Formula	Symmetry	Case	Theory	Remark	Result	lab value
Al₂InScO₆	#146	-	SevenNet-l3i5 (machine-learned potential)	-	elastic stiffness constant C44 87.18 GPa; ν (Hill average) 0.275; longitudinal wave velocity of the polycrystalline aggregate 7.708 km/s; polycrystalline transverse sound velocity 4.294 km/s; ΘD (elastic) 654.1 K	-
ordered PdSe₀.₅Te₀.₅	#187	-	DFT (PBE)	-	density of states N(E) averaged over approximately EF ± 0.2 eV 0.550 states/eV per atom	-
shandite-type Ni3Sn2S2	R-3m	+1% biaxial strain in the (10-10) plane	rev-vdW-DF2	-	density of states N(E) averaged over approximately EF ± 0.2 eV 0.515 states/eV per atom	-
AlGa₅N₅P	#8	-0.5% uniaxial strain along [010]	PET-OMat-S (machine-learned potential)	-	atomic volume 12.9 Å3/atom	-
4H-Ge	P63/mmc	+2.25% biaxial strain in the (0001) plane	CHGNet 0.3.0 (machine-learned potential)	without LO-TO splitting	highest phonon wavenumber at q = 0 (without LO–TO splitting) 205 cm⁻¹	unstrained Ge (diamond, Fd-3m): highest zone-centre phonon 300.7 cm⁻¹ (single crystal, 298 K, Raman scattering)
A15 V3Ga	Pm-3n	+2% biaxial strain in the (001) plane, other dimensions held	DFT (PBE)	-	density of states N(E) averaged over approximately EF ± 0.2 eV 1.880 states/eV per atom; spin polarization around the Fermi energy -3.86 %; maximum local spin moment 0.115 μB; mean in-plane normal stress in the tension-positive convention 6.522 GPa	-
1T-TiSe₂	-	+1.6% biaxial strain in the (0001) plane	rev-vdW-DF2	-	min. optical phonon freq. at Γ (imag. as negative) 137.3 cm⁻¹	-
CdAg₇	#65	+2% biaxial strain in the (010) plane, other dimensions held	DFT-LDA	doubtful	strain energy Es 10.70 meV/atom	-
ZnSnSe₂	#166	-	DFT (PBE)	-	density of states N(E) averaged over approximately EF ± 0.2 eV 0.148 states/eV per atom	-
Co₆ZrGe₆	#191	-0.8% biaxial strain in the (11-20) plane	PBE+SOC	-	density of states N(E) averaged over approximately EF ± 0.4 eV 0.666 states/eV per atom	-
MoO₃	-	nanosheet, +0.75% biaxial strain in its plane	DFT (PBE)	-	VBM depth below vacuum 8.54 eV	-
VBiBa₂O₆	#87	-	DFT (PBEsol)	-	atomic volume 14.6 Å3/atom	-
ordered HgTe₀.₅S₀.₅	#123	-	DFT (PBEsol)	-	density of states N(E) averaged over approximately EF ± 0.2 eV 0.459 states/eV per atom; Fermi velocity averaged over the Fermi surface 6.929 10⁵ m/s	-
HfO₂	#29	-	DFT (PBE)	-	E − E_fluorite -61.71 meV/atom	-
AlTiBi₂O₆	#87	at 12 GPa	rSCAN	-	density of states N(E) averaged over approximately EF ± 0.2 eV 0.325 states/eV per atom	-
ordered Hg₀.₅Zn₀.₅O	#156	-	MACE-MPA-0 (machine-learned potential)	-	atomic volume 15.1 Å3/atom	-
TaZrHfN₃	#156	at 20 GPa	DFT (PBE)	-	density of states N(E) averaged over approximately EF ± 0.4 eV 0.343 states/eV per atom	-
AlIrCoTi	#47	-2% biaxial strain in the (010) plane	DFT (PBE)	-	unit cell dimension a 3.233 Å; length of lattice vector b 4.111 Å; lattice parameter c 3.995 Å; theoretical density 10.19 g cm⁻³; mean nearest-neighbour distance 2.570 Å; d_min(Al–first shell) 2.570 Å	-
ordered GaTe₀.₅Se₀.₅	#187	-3% biaxial strain in the (0001) plane	PBE+D3(BJ)	-	electron effective mass m* 0.28 m₀	-
Ba2FeNbO6	P4/mmm	spins ferromagnetic	HSE03	-	net spin moment 0.50 μB per atom	-
Cd₄HgS₃Se₂	#160	-	Stillinger-Weber (force field)	without LO-TO splitting	highest phonon wavenumber at q = 0 (without LO–TO splitting) 370 cm⁻¹	-
AlGaPAs	#160	-	DFT (PBEsol)	-	atomic volume 21.5 Å3/atom	-
LuY2Fe3Ge6	Cmmm	-	DFT (PBE)	-	atomic volume 17.2 Å3/atom	-
ordered Sn₀.₂₅Ge₀.₇₅S	#12	-	PET-MAD-S 1.6 (machine-learned potential)	-	atomic volume 21.5 Å3/atom	-